Simulation summary

rhombohedral Cd₃MgSTe₃ [R3m] / r²SCAN / mh* (harmonic average over directions): 0.273 m_e
IrPTe [Pca21] / LDA / mh* (harmonic average over directions): 0.432 m_e
Li2Pb2S3 [C2/m] / LDA (remark: doubtful: it relaxed to a cell whose proportions differ from the given one's by over 8%) / mh* (harmonic average over directions): 0.534 m_e
monoclinic Cs₄O₄Rh [C2/m] / r²SCAN (remark: doubtful) / mh* (harmonic average over directions): 2.714 m_e